m-HfO2 (011) slab in vacuum (P21/c, 12 cation layers), clean slab / r2SCAN on r2SCAN+rVV10 geometries (remark: not checked against measurements) / surface energy γ (mean of both faces): 1.75 J/m2 / energy with respect to the bulk monoclinic (P21/c) phase: 339.5 meV per cation / abs(E_vac(top face) − E_vac(bottom face)): 0.00 eV
a free-standing (100) film of 6 cation layers cut from monoclinic (P21/c) Hf0.5Zr0.5O2, Hf and Zr in alternate planes, with 1 H2O taken up on each face per 27 Å² cell / HSE06 on r2SCAN+rVV10 geometries (remark: the same calculation in r2SCAN+rVV10 missed its lab check) / surface energy γ (mean of both faces, relative to the crystal and free H2O at 0 K): 0.73 J/m2 / average adsorption energy E_ads per H2O molecule, referenced to the clean slab (negative if favourable): -1.684 eV
a free-standing (100) film of 6 cation layers cut from polar orthorhombic (Pca21) ZrO2, polar axis c, with 2 × (O replaced by 2 F) on each face per 26 Å² cell / HSE06 on r2SCAN+rVV10 geometries (remark: not checked against measurements) / surface energy γ (mean of both faces, relative to the crystal and free HF and H2O at 0 K): -1.10 J/m2 / formation energy relative to bulk monoclinic P21/c and gas-phase HF and H2O at 0 K: -233.2 meV per cation / E(parent bulk) − E(monoclinic P21/c bulk): 62.7 meV per cation / substitution energy per O replaced with 2 F, relative to the clean slab, with HF as reactant and H2O as by-product (negative if exothermic): -1.991 eV / abs(E_vac(top face) − E_vac(bottom face)): 0.00 eV / change in ionization potential relative to the bare film (from the bulk VBM, averaged over both surfaces): 1.70 eV